Calculated properties

| Compound | Symmetry | Functional | Remark | Average H2 desorption energy for complete release (RPA) [eV per molecule] |
|---|---|---|---|---|
| Sc4H7 | P-43m | the RPA on a reaction (on r2SCAN's orbitals, with some energies from r2SCAN) | from its rivals | 2.05 |